DFT-PBEsol predicts that Zn diffusing along the (11-21)[1-100] STGB of hcp Ru (remark: the same calculation in r2SCAN missed its lab check) has an activation energy including any defect formation (along [1-100]) of 3.43 eV, an activation energy including any defect formation (along [11-2-6]) of 3.43 eV, an activation energy in the easiest direction minus the bulk's of -1.55 eV and an activation energy in the easiest direction minus the bulk's, plus the segregation energy of -2.18 eV. DFT-PBEsol predicts that diffusion of B along the fcc Ir Σ5 (310)[001] symmetric tilt GB (remark: the same calculation in r2SCAN missed its lab check) has an activation energy including any defect formation (along [001]) of 1.27 eV, an activation energy including any defect formation (along [1-30]) of 1.17 eV, an activation energy in the easiest direction minus the bulk's of -1.33 eV and an activation energy in the easiest direction minus the bulk's, plus the segregation energy of -3.28 eV.